Computed values

the RPA on the spins' coupling (on r2SCAN+U's orbitals) predicts that VO(OH)2 in C2/c (remark: too small to rank the orders) has an E_AFM − EFM (RPA) of -2 meV per magnetic atom. the RPA on the spins' coupling (on r2SCAN+U's orbitals) predicts that Tl2MoF5 in Pnma has an E_AFM − EFM (RPA) of -26 meV per magnetic atom and a single-anion-mediated magnetic coupling from the RPA of -12.9 meV. the RPA on the spins' coupling (on r2SCAN+U's orbitals) gives BiMn2O2(AsO4) in Pnma an E_AFM − EFM (RPA) of -11 meV per magnetic atom. the RPA on the spins' coupling (on r2SCAN+U's orbitals) gives α-FeSO4 in Cmcm (remark: too small to rank the orders) an E_AFM − EFM (RPA) of -4 meV per magnetic atom.